When the gas-phase reaction Hf(CH3O)(MeCp)2(CH3) + cyclo[OSiH2OSiH2] → Hf(OSiH2OSiH2OCH3)(MeCp)2(CH3) (second reactant: a molecular model of a siloxane ring of two Si; surface modeled: silica) is calculated with PBE0-D3(BJ)//ωB97X-D3(BJ) (remark: not checked against measurements), the enthalpy change at 298 K from the separated reactants to the singlet activated complex of step 2 of 2 is -93.4 kJ mol⁻¹. We ran scalar-relativistic r²SCAN on the isolated neutral Zn–Y diatomic system (lowest-energy electronic solution found) and found that its E(next) − E(lowest) for the electron configurations found at R = 0.7 Å is 0.41 eV, its E(next) − E(lowest) for the electron configurations found at R = 0.8 Å is 0.41 eV, its E(next) − E(lowest) for the electron configurations found at R = 0.9 Å is 0.38 eV, its E(next) − E(lowest) for the electron configurations found at R = 1 Å is 0.39 eV, its E(next) − E(lowest) for the electron configurations found at R = 1.1 Å is 0.26 eV and its E(next) − E(lowest) for the electron configurations found at R = 1.2 Å is 0.01 eV. We ran DD-PBE0 on a single N2 molecule in an interstitial position in low-density (5.53 g/cm³) amorphous InGaZnO4 (relative to N2 gas with EF at the conduction band minimum, for a void-adjacent site whose q = 0 configuration is molecular N2 with neither N metal-bound) (remark: a learned potential made the glass; not checked against measurements; without dispersion; one site in one model; includes a lasting rearrangement of the glass) and found that its ΔEf (charge 0) is 0.64 eV. When the reaction CHCHO* → CCHO* + H* on Mo(321) is calculated with r²SCAN+rVV10//rev-vdW-DF2 (remark: the same calculation in rev-vdW-DF2 missed its lab check), the activation energy from the adsorbed reactant is 0.36 eV. When the gas-phase dissociative ionization e⁻ + BCl2(OMe) → BCl(OMe)⁺ + Cl + 2 e⁻ is calculated with r²SCAN-D4//ωB97X-D3(BJ) (remark: not checked against measurements), the thermodynamic energy threshold E_thr at 0 K is 11.76 eV. We ran BEEF-vdW on rescaled rev-vdW-DF2 geometries on one Ta atom filling a monovacancy 1.8 Å beneath the Rh(100) surface (remark: the same calculation in rev-vdW-DF2 missed its lab check on pure metals) and found that its substitution energy E_sub (Ta on the Rh site, elemental solid reference states) is -2.39 eV and its segregation energy E_seg with respect to the same type of site at a depth of 3.7 Å (negative if this site is favoured) is -0.51 eV. When an O atom (bonded to Mo, and to 2 Cu of the surface) of intact adsorbed MoO2Cl2 on adsorbate-free Cu(111) (surface concentration Γ = 1.14 nm⁻²) is calculated with RPBE ΔSCF on r²SCAN+rVV10 geometries (remark: its lab check passed, but had no case like this; partly dissociated, with a bond stretched by over 18%; at best metastable, as a reacted form is lower), the O 1s core-electron binding energy (CEBE) from EF on a scale anchored to one measured line is 530.21 eV. We ran HSE06 ΔSCF on r²SCAN+rVV10 geometries on a surface Al atom (bonded to 5 O; 1.5 Å below the adsorbate-free surface's top heavy atom) beside reacted SiMe2(NMe2)2 (split into C4H12NSi (on Al and O) and C2H6N (on Al)) on pristine α-Al2O3(0001) (surface concentration Γ = 0.73 nm⁻²) (remark: its lab check passed, but had no case like this; other products may be lower) and found that its Al 2p3/2 binding energy shift relative to the substrate peak is 0.21 eV.